DFT results

compound, space group, system, method, result, experiment
In3GaN4, P63mc, -1% biaxial strain in the (10-10) plane, MACE-MPA-0 (machine-learned potential), volume 14.7 Å³/atom, -
silver tantalate, R-3c, +3% strain applied along the [1-100] axis, PBEsol, lattice constant a 5.601 Å; lattice constant c 13.44 Å; density 9.335 g/cm³; mean distance to the nearest neighbour 2.066 Å; shortest distance from Ag to its first shell of neighbours 2.358 Å; longest distance from Ag to its first shell of neighbours 2.361 Å, unstrained AgTaO3 (perovskite type): density 9.244 g/cm³ (X-ray cell volume)
AlB3P4, P-43m, -, PET-OMat-S (machine-learned potential), lowest optical phonon at the zone centre (negative if imaginary) 213.9 cm⁻¹, -
intermetallic FeMnNi, P3m1, -, PET-OMat-S (machine-learned potential), lowest optical phonon at the zone centre (negative if imaginary) 122.8 cm⁻¹, -